{"formula": "Ga₄NPAs₂", "sg": "Pm", "xc": "r2SCAN", "lattice parameter a [Å]": 6.165, "b-axis length [Å]": 3.757, "unit cell dimension c [Å]": 6.518, "density [g/cm³]": 5.210, "mean NN distance [Å]": 2.189, "conventional unit-cell parameter β [degrees]": 90.38}
{"formula": "Sc3GaO", "sg": "Pm-3m", "case": "on the lattice of Sc3AlO", "xc": "r2SCAN", "lowest optical phonon frequency at Γ (imaginary shown as negative) [cm^-1]": 136.1}
{"formula": "B4N2AsP", "sg": "Pm", "xc": "r2SCAN", "remark": "without LO-TO splitting", "highest-frequency Γ mode without LO–TO splitting [cm^-1]": 1003}
{"formula": "Mo₂RuAl₉", "sg": "P312", "xc": "AM05", "density of states N(E) averaged over approximately EF ± 0.4 eV [states/eV per atom]": 0.398}
{"formula": "In₂SnO₅", "sg": "Cmcm", "xc": "vdW-DF3-opt1", "theoretical energy band gap [eV]": 1.32}
{"formula": "NaBrF₂", "sg": "P6₃/mmc", "case": "at 8 GPa", "xc": "r2SCAN", "V/N [A^3/atom]": 15.2}
{"formula": "K₅RbTe₂F₂", "sg": "I4/mmm", "xc": "TASK", "conduction-band effective mass [m0]": 0.46}
{"formula": "La2AuAg3", "sg": "Pmm2", "case": "at 4 GPa", "xc": "r2SCAN", "remark": "without LO-TO splitting", "highest-frequency Γ mode without LO–TO splitting [cm^-1]": 171}
{"formula": "Zr₂Se", "sg": "P-3m1", "xc": "SCAN", "density of states N(E) averaged over approximately EF ± 0.2 eV [states/eV per atom]": 0.329, "mean Fermi velocity ⟨vF⟩ [10⁵ m/s]": 3.049}
{"formula": "Ta2AgCu", "sg": "P4mm", "xc": "PBEsol", "remark": "doubtful: the cell is unstable against strain in DFT", "stiffness matrix element C11 [GPa]": 168.5, "stiffness matrix element C12 [GPa]": 218.5, "stiffness matrix element C13 [GPa]": 135.8, "stiffness matrix element C33 [GPa]": 268.7, "stiffness matrix element C44 [GPa]": 82.92}
{"formula": "SnPtS4", "sg": "P-3m1", "case": "+3% uniaxial strain along [1-100]", "xc": "PBEsol on HSE06 bands + spin-orbit coupling", "mean mobility of electrons over crystal directions at 300 K [cm²/Vs]": 115.8, "μe along the stress axis at 300 K [cm²/Vs]": 160.1, "mean transverse electron mobility (⊥ to the loading axis, 300 K) [cm²/Vs]": 93.67, "hole mobility μh at 300 K (averaged over directions) [cm²/Vs]": 25.62, "300 K mobility of holes in the loading direction [cm²/Vs]": 15.82, "μp (⊥ stress, avg., 300 K) [cm²/Vs]": 30.52}
{"formula": "MgSc₃O", "sg": "Pm-3m", "xc": "HSE12", "remark": "without LO-TO splitting", "highest-frequency Γ mode without LO–TO splitting [cm^-1]": 412}